DFT results

Q: What does hybrid DFT (HSE06) give for Mg4Te3Se in #121?
A: The calculated band gap is 3.14 eV.

Q: What does r²SCAN+rVV10 give for Pr3SbSe3 in #161 (remark: 4f levels left out)?
A: The calculated band gap is 0.69 eV.

Q: What does DFT (r2SCAN) give for Sr4TaO6 in #167?
A: The largest atomic moment is 0.21 μB, the magnetisation is 0.00 T and the lead of parallel spins over the best other order is -31.7 meV per magnetic atom.

Q: What does hybrid DFT (HSE06) give for La2CdTe4 in #227?
A: The calculated band gap is 0.72 eV.